Calculated properties

At the PBEsol+SOC level, Ni2CoAl4 [P4/mmm] shows a near-Fermi-level density of states (DOS, window half-width ≈ 0.2 eV) of 0.600 states/eV per atom, a maximum local spin moment of 0.464 μB and a maximum absolute m_orb over all atomic sites of 0.025 μB.

At the PBEsol+SOC level, BaLaFeAsO6 [Cm] shows a near-Fermi-level density of states (DOS, window half-width ≈ 0.2 eV) of 0.475 states/eV per atom, a maximum local spin moment of 3.508 μB and a maximum absolute m_orb over all atomic sites of 0.135 μB.

At the vdW-DF-C09 level, Rh3Al4 [R-3m] shows a near-Fermi-level density of states (DOS, window half-width ≈ 0.2 eV) of 0.474 states/eV per atom.

According to optPBE-vdW, Cu3Ti-type Cu3Sn (+3% [010]/[100] shear strain) has a near-Fermi-level density of states (DOS, window half-width ≈ 0.2 eV) of 0.277 states/eV per atom, an E_strain of 2.221 meV/atom and a shearing stress (τ) of 1.567 GPa.

According to HSEsol, Ag4Au5Zn [P2/m] has a near-Fermi-level density of states (DOS, window half-width ≈ 0.2 eV) of 0.238 states/eV per atom.

According to DFT (LDA), Pt2PbSi2 [P6_3/mmc] has a near-Fermi-level density of states (DOS, window half-width ≈ 0.2 eV) of 0.357 states/eV per atom.

According to r2SCAN+rVV10, BaAg2Ge2 [I4/mmm] has a near-Fermi-level density of states (DOS, window half-width ≈ 0.2 eV) of 0.351 states/eV per atom.

At the r2SCAN+SOC level, Au2NiSn [R3m] (+5.4% [1-100]/[0001] shear strain) shows a near-Fermi-level density of states (DOS, window half-width ≈ 0.2 eV) of 0.529 states/eV per atom and an avg. Fermi velocity vF of 6.371 10⁵ m/s.

At the DFT (PBEsol) level, layered perovskite Sr2MoO4 [I4/mmm] ([001] axis strained uniaxially by +1%) shows a near-Fermi-level density of states (DOS, window half-width ≈ 0.2 eV) of 0.336 states/eV per atom, an E_strain of 0.754 meV/atom and a σ (uniaxial, tension positive) of 2.028 GPa.

According to LAK, Zr4TiAl3 [Fmmm] has a near-Fermi-level density of states (DOS, window half-width ≈ 0.2 eV) of 0.506 states/eV per atom, a spin polarization near EF of -17.98 % and a maximum local spin moment of 1.348 μB.

At the HSE12s level, D019 Ni3In (pressure: 4 GPa) shows a near-Fermi-level density of states (DOS, window half-width ≈ 0.2 eV) of 0.350 states/eV per atom, a spin polarization near EF of -40.87 % and a maximum local spin moment of 0.834 μB.

At the DFT (r2SCAN) level, YCo2As2 [I4/mmm] shows a near-Fermi-level density of states (DOS, window half-width ≈ 0.2 eV) of 0.328 states/eV per atom, a spin polarization near EF of 1.55 %, a maximum local spin moment of 0.930 μB and an orbital contribution to the magnetic moment of the most magnetic element of 0.032 μB.

According to DFT (r2SCAN), VNi6Si [P4/mmm] (-0.8% uniaxial strain along [100]) has a near-Fermi-level density of states (DOS, window half-width ≈ 0.2 eV) of 0.711 states/eV per atom, an E_strain of 0.426 meV/atom and a σ (uniaxial, tension positive) of -1.583 GPa.

According to DFT (PBEsol), TiNi4Al5 [P4/mmm] (+1% biaxial strain in the (001) plane) has a near-Fermi-level density of states (DOS, window half-width ≈ 0.2 eV) of 0.499 states/eV per atom, an E_strain of 1.527 meV/atom and a mean in-plane stress σ∥ (positive = tensile) of 2.118 GPa.

At the DFT (r2SCAN) level, HfCoNiSi3 [R3m] shows a near-Fermi-level density of states (DOS, window half-width ≈ 0.2 eV) of 0.314 states/eV per atom.

According to DFT (r2SCAN), Sr2PtCu [P6_3/mmc] has a near-Fermi-level density of states (DOS, window half-width ≈ 0.2 eV) of 0.666 states/eV per atom.